| compound | case | theory | remark | quadrupole coupling constant C_Q of ¹¹⁵In [MHz] |
|---|---|---|---|---|
| amorphous In-Zn oxide (In:Zn = 5:1) | In atom (bonded to 5 O; 3.90 Å from the defect) at an O vacancy holding one H (charge +1; as H on metal; the missing O was bonded to 2 In and 2 Zn; nearest metals Zn at 1.9 Å, In at 2.2 Å, In at 2.3 Å, Zn at 2.7 Å and In at 3.8 Å) | HSE06 on r2SCAN geometries | such values missed their lab check, which had only other elements; a learned potential made the glass | 262 |
| amorphous In-Ga-Zn oxide (In:Ga:Zn = 5:1:6) | In atom (bonded to 6 O; 2.69 Å from the defect) at interstitial H (charge -1; as a hydroxyl; nearest metals Zn at 2.6 Å, In at 2.7 Å, Ga at 2.8 Å, In at 2.9 Å and In at 2.9 Å) | HSE06 on r2SCAN geometries | such values missed their lab check, which had only other elements; a learned potential made the glass; it may ionize in a larger cell; metals trap two of the electrons, and in HSE06 such forms are almost never as stable as charge +1 | -121 |
| amorphous ternary oxide containing indium and gallium in a mole ratio of 3 to 1 | In atom (bonded to 5 O; to 6 O without the defect; 2.23 Å from the defect) at an O vacancy (charge +2; the missing O was bonded to 3 In and 1 Ga; nearest metals In at 2.2 Å, Ga at 2.2 Å, In at 2.3 Å, In at 2.5 Å and In at 3.3 Å) | LAK on r2SCAN geometries | such values missed their lab check, which had only other elements; a learned potential made the glass; the structure isn't a minimum in HSE06 | 320 |
| amorphous ternary oxide containing indium and gallium in a mole ratio of 2 to 1 | In atom (bonded to 6 O at 2.09 to 2.32 Å), quenched structure 5, no defects | LAK on r2SCAN geometries | such values missed their lab check, which had only other elements; a learned potential made the glass; the sign means little, as η is near 1 | -197 |